Calculated properties

1. otherwise uncovered (110) surface of AlAs, reaction AsH3(g) + CH3* → AsH2* + CH4(g) (exchange with a surface group; the molecule's H atom bonds to the surface group's C atom, and the rest of the molecule stays on the surface) at a surface Al atom, H on an adjacent As, 1.36 nm² surface cell: r²SCAN+rVV10 d(H–C) at the TS (bond formed) 1.44 Å, R(As-H) in the transition-state geometry, bond broken 1.82 Å, R(Al-C) in the transition-state geometry, bond broken 2.09 Å, lower bound on ν_imag at the transition state 1094 cm^-1
2. hydroxylated α-cristobalite SiO2(101) (single silanols, 4.9 OH/nm²), reaction Zr-O-H* + InMe3 → Zr-O-InMe2* + CH4 (next cycle's ligand exchange; following O-H* + ZrCl4 → O-ZrCl3* + HCl and then O-ZrCl3* + H2O → O-ZrCl2(OH)* + HCl and then O-ZrCl2(OH)* + H2O → O-ZrCl(OH)2* + HCl and then O-ZrCl(OH)2* + H2O → O-Zr(OH)3* + HCl; the grafted Zr is bonded to one O and one OH of the surface), A_cell = 1.63 nm²: r²SCAN+rVV10 TS bond length of the new H-C bond 1.52 Å, TS bond length of the new In-O bond 3.16 Å, saddle-point distance R(O···H) of the bond broken in the reaction 1.13 Å, saddle-point distance R(In···C) of the bond broken in the reaction 2.38 Å, lower bound on the magnitude of the TS imaginary frequency 595 cm^-1